First-principles data

## self-supporting (011)-cut sheet of orthorhombic HfO2 (polar space group Pmn2_1, No. 31) made up of 5 layers of cations, indexed on a 3.4 × 5.1 × 3.8 Å cell, with 4 H2O taken up on each face per 43 Å² cell, faces named by its polarization as cut
r2SCAN on r2SCAN+rVV10 geometries results
remark: not checked against measurements
parent-crystal ΔE vs. bulk monoclinic (P21/c): 125.0 meV per cation